When an O atom (bonded to 2 In and 1 Ga at 1.85 to 2.13 Å) in a-InGaZnO (In:Ga:Zn = 3:1:2) (defect-free, quenched sample 4) is calculated with r2SCAN (remark: such values missed their lab check; a learned potential made the glass), the nuclear quadrupole coupling constant C_Q of ¹⁷O is 4.18 MHz and the η (EFG) is 0.50.
We ran r2SCAN on an O atom (bonded to 1 In and 2 Ga at 1.89 to 2.09 Å) in a-InGaZnO (In:Ga:Zn = 2:1:1) (defect-free, quenched sample 3) (remark: such values missed their lab check; a learned potential made the glass) and found that its nuclear quadrupole coupling constant C_Q of ¹⁷O is 4.30 MHz and its η (EFG) is 0.53.
When an O atom (bonded to 4 Zn; 2.61 Å from the defect) at an O vacancy holding one H (charge -1; as H on metal; the missing O was bonded to 2 In and 1 Ga; nearest metals Zn at 1.7 Å, In at 2.0 Å, In at 2.5 Å, Zn at 3.0 Å and Ga at 3.5 Å) in amorphous InGaZnO4 generated with a cooling rate of 270 K/ps is calculated with LAK on r2SCAN geometries (remark: such values missed their lab check; a learned potential made the glass; it may ionize in a larger cell; metals trap two of the electrons, and in HSE06 such forms are almost never as stable as charge +1), the nuclear quadrupole coupling constant C_Q of ¹⁷O is -2.65 MHz.
We ran r2SCAN with semicore states on an O atom (bonded to 3 In at 2.05 to 2.09 Å) in amorphous indium-gallium oxide (1:1 In:Ga) (defect-free, quenched sample 4) (remark: such values missed their lab check; a learned potential made the glass) and found that its nuclear quadrupole coupling constant C_Q of ¹⁷O is 4.33 MHz.
When an O atom (neighbours Ga at 1.83 Å (which has 4 O), Ga at 1.92 Å (6 O), Ga at 1.97 Å (5 O); 2.5 Å from the defect) at interstitial H (charge -1; as H on metal; nearest metals Ga at 1.6 Å, Ga at 2.0 Å, Ga at 2.7 Å, Ga at 2.8 Å and Ga at 3.2 Å) in amorphous Ga2O3 is calculated with LAK on r2SCAN geometries (remark: such values missed their lab check; a learned potential made the glass; usually not the lowest form at this charge; the sign means little, as η is near 1), the nuclear quadrupole coupling constant C_Q of ¹⁷O is -2.22 MHz and the η (EFG) is 0.98.
We ran r2SCAN on an O atom (bonded to 1 In, 1 Ga and 1 Zn; 2.70 Å from the defect) at an O vacancy holding two H (charge +2; as one H on metal and a hydroxyl; the missing O was bonded to 1 Ga and 3 Zn; nearest metals Ga at 1.7 Å, Zn at 2.1 Å, Zn at 2.2 Å, Zn at 2.7 Å and Ga at 3.0 Å) in amorphous In-Ga-Zn oxide (In:Ga:Zn = 1:3:2) (remark: such values missed their lab check; a learned potential made the glass; includes a lasting rearrangement of the glass) and found that its nuclear quadrupole coupling constant C_Q of ¹⁷O is 4.35 MHz and its η (EFG) is 0.52.
When an O atom (bonded to 4 In; 2.67 Å from the defect) at an O vacancy holding one H (charge +1; as H on metal; the missing O was bonded to 4 In; nearest metals In at 2.2 Å, In at 2.2 Å, In at 2.3 Å, In at 2.3 Å and In at 3.4 Å) in amorphous In-Ga-Zn oxide (In:Ga:Zn = 10:1:1) is calculated with LAK on r2SCAN geometries (remark: such values missed their lab check; a learned potential made the glass), the nuclear quadrupole coupling constant C_Q of ¹⁷O is -1.51 MHz.
We ran LAK on r2SCAN geometries on an O atom (bonded to 2 In, 1 Ga and 1 Zn at 1.90 to 2.36 Å) in amorphous In-Ga-Zn oxide (In:Ga:Zn = 1:1:4) (defect-free, quenched sample 4) (remark: such values missed their lab check; a learned potential made the glass) and found that its nuclear quadrupole coupling constant C_Q of ¹⁷O is -2.86 MHz.
We ran r2SCAN with semicore states on an O atom (bonded to 2 In and 2 Zn at 2.04 to 2.20 Å) in a-InGaZnO (In:Ga:Zn = 5:1:6) (defect-free, quenched sample 2) (remark: such values missed their lab check; a learned potential made the glass; the sign means little, as η is near 1) and found that its nuclear quadrupole coupling constant C_Q of ¹⁷O is -3.84 MHz.
We ran HSE06 on r2SCAN geometries on an O atom (bonded to 2 In, 1 Ga and 1 Zn at 1.86 to 2.24 Å) in a-InGaZnO (In:Ga:Zn = 3:1:1) (defect-free, quenched sample 2) (remark: such values missed their lab check; a learned potential made the glass) and found that its nuclear quadrupole coupling constant C_Q of ¹⁷O is -2.19 MHz.
We ran r2SCAN on an O atom (bonded to 1 In and 3 Zn at 1.91 to 2.16 Å) (the 3rd highest in coupling of 3 such) in amorphous In-Zn oxide (In:Zn = 1:3) (defect-free, quenched sample 4) (remark: such values missed their lab check; a learned potential made the glass) and found that its nuclear quadrupole coupling constant C_Q of ¹⁷O is -3.01 MHz and its η (EFG) is 0.80.
When an O atom (bonded to 2 Ga and 2 Zn; 3.57 Å from the defect) at interstitial H (charge +1; as a hydroxyl; nearest metals Zn at 2.4 Å, Zn at 2.4 Å, Zn at 2.5 Å, Ga at 2.6 Å and Ga at 2.7 Å) in amorphous Ga-Zn oxide (Ga:Zn = 1:1) is calculated with LAK on r2SCAN geometries (remark: such values missed their lab check; a learned potential made the glass; includes a lasting rearrangement of the glass), the nuclear quadrupole coupling constant C_Q of ¹⁷O is 3.45 MHz.
We ran LAK on r2SCAN geometries on an O atom (bonded to 1 Ga and 2 Zn; 3.25 Å from the defect) at an O vacancy (charge 0; the missing O was bonded to 1 In and 2 Zn; nearest metals Zn at 1.6 Å, Zn at 1.7 Å, In at 1.9 Å, Zn at 3.0 Å and Zn at 3.0 Å) in a-InGaZnO (In:Ga:Zn = 1:3:6) (remark: such values missed their lab check; a learned potential made the glass) and found that its nuclear quadrupole coupling constant C_Q of ¹⁷O is 5.63 MHz.
We ran HSE06 on r2SCAN geometries on an O atom (bonded to 1 In and 2 Ga; 3.20 Å from the defect) at an O vacancy (charge 0; the missing O was bonded to 1 In, 1 Ga and 2 Zn; nearest metals Zn at 1.8 Å, Ga at 2.1 Å, In at 2.5 Å, Zn at 2.6 Å and Zn at 2.9 Å) in a-InGaZnO (In:Ga:Zn = 1:1:2) (remark: such values missed their lab check; a learned potential made the glass) and found that its nuclear quadrupole coupling constant C_Q of ¹⁷O is 4.67 MHz.
We ran HSE06 on r2SCAN geometries on an O atom (bonded to 3 In and 1 Ga; 3.60 Å from the defect) at interstitial H (charge -1; as a hydroxyl; nearest metals Zn at 2.4 Å, In at 2.7 Å, In at 2.8 Å, Ga at 2.9 Å and In at 3.1 Å) in a-InGaZnO (In:Ga:Zn = 2:2:1) (remark: such values missed their lab check; a learned potential made the glass; metals trap two of the electrons, and in HSE06 such forms are almost never as stable as charge +1) and found that its nuclear quadrupole coupling constant C_Q of ¹⁷O is -2.92 MHz.
When an O atom (bonded to 3 In and 1 Zn; 2.62 Å from the defect) at interstitial H (charge -1; as H on metal; nearest metals In at 1.8 Å, Zn at 1.9 Å, In at 2.5 Å, In at 2.8 Å and Zn at 2.8 Å) in amorphous In-Zn oxide (In:Zn = 1:1) is calculated with HSE06 on r2SCAN geometries (remark: such values missed their lab check; a learned potential made the glass; usually not the lowest form at this charge), the nuclear quadrupole coupling constant C_Q of ¹⁷O is 2.52 MHz.
When an O atom (bonded to 2 In and 2 Zn; 3.03 Å from the defect) at an O vacancy (charge +2; the missing O was bonded to 2 In, 1 Ga and 1 Zn; nearest metals In at 2.3 Å, In at 2.3 Å, Zn at 2.5 Å, Ga at 2.9 Å and In at 3.3 Å) in a-InGaZnO (In:Ga:Zn = 5:1:3) is calculated with r2SCAN (remark: such values missed their lab check; a learned potential made the glass; the structure isn't a minimum in HSE06; includes a lasting rearrangement of the glass), the nuclear quadrupole coupling constant C_Q of ¹⁷O is 1.83 MHz and the η (EFG) is 0.17.
We ran HSE06 on r2SCAN geometries on an O atom (bonded to 4 Zn; 2.92 Å from the defect) at interstitial H (charge -1; as H on metal; nearest metals Zn at 1.7 Å, Zn at 2.0 Å, Zn at 2.2 Å, Zn at 3.0 Å and Ga at 3.2 Å) in amorphous gallium-zinc oxide (1:5 Ga:Zn) (remark: such values missed their lab check; a learned potential made the glass; usually not the lowest form at this charge) and found that its nuclear quadrupole coupling constant C_Q of ¹⁷O is 1.61 MHz.
When an O atom (bonded to 2 In and 1 Ga; 2.63 Å from the defect) at interstitial H (charge -1; as H on metal; nearest metals Ga at 1.5 Å, Ga at 2.6 Å, Ga at 2.9 Å, In at 2.9 Å and In at 3.3 Å) in amorphous In-Ga oxide (In:Ga = 2:1) is calculated with HSE06 on r2SCAN geometries (remark: such values missed their lab check; a learned potential made the glass; usually not the lowest form at this charge; includes a lasting rearrangement of the glass), the nuclear quadrupole coupling constant C_Q of ¹⁷O is 3.39 MHz.
We ran r2SCAN on an O atom (bonded to 3 In and 1 Zn; 3.88 Å from the defect) at interstitial H (charge -1; as a hydroxyl; nearest metals In at 2.4 Å, In at 2.5 Å, Ga at 2.9 Å, Ga at 2.9 Å and In at 3.1 Å) in a-InGaZnO (In:Ga:Zn = 4:2:3) (remark: such values missed their lab check; a learned potential made the glass; it may ionize in a larger cell; metals trap two of the electrons, and in HSE06 such forms are almost never as stable as charge +1; includes a lasting rearrangement of the glass) and found that its nuclear quadrupole coupling constant C_Q of ¹⁷O is -2.33 MHz and its η (EFG) is 0.59.
We ran HSE06 on r2SCAN geometries on an O atom (bonded to 1 In and 3 Zn; 3.64 Å from the defect) at an O vacancy holding one H (charge +1; as H on metal; the missing O was bonded to 3 In; nearest metals In at 2.1 Å, In at 2.2 Å, In at 2.9 Å, In at 3.5 Å and Zn at 3.6 Å) in amorphous indium-zinc oxide (1:5 In:Zn) (remark: such values missed their lab check; a learned potential made the glass) and found that its nuclear quadrupole coupling constant C_Q of ¹⁷O is 2.94 MHz.
We ran HSE06 on r2SCAN geometries on an O atom (bonded to 1 In, 1 Ga and 1 Zn; 3.61 Å from the defect) at interstitial H (charge +1; as a hydroxyl; nearest metals Zn at 2.3 Å, In at 2.3 Å, Zn at 2.4 Å, Ga at 2.7 Å and Zn at 3.0 Å) in a-InGaZnO (In:Ga:Zn = 2:1:3) (remark: such values missed their lab check; a learned potential made the glass) and found that its nuclear quadrupole coupling constant C_Q of ¹⁷O is 4.41 MHz.
When an O atom (bonded to 2 In and 2 Zn at 1.95 to 2.36 Å) in amorphous indium-zinc oxide (1:2 In:Zn) (defect-free, quenched sample 1) is calculated with r2SCAN with semicore states (remark: such values missed their lab check; a learned potential made the glass; the sign means little, as η is near 1), the nuclear quadrupole coupling constant C_Q of ¹⁷O is 1.26 MHz.
When an O atom (bonded to 1 In and 2 Ga; 2.11 Å from the defect) at interstitial H (charge +1; as a hydroxyl; nearest metals Ga at 2.4 Å, Zn at 2.7 Å, In at 2.7 Å, Ga at 2.8 Å and In at 3.0 Å) in amorphous In-Ga-Zn oxide (In:Ga:Zn = 1:2:1) is calculated with LAK on r2SCAN geometries (remark: such values missed their lab check; a learned potential made the glass), the nuclear quadrupole coupling constant C_Q of ¹⁷O is 4.19 MHz.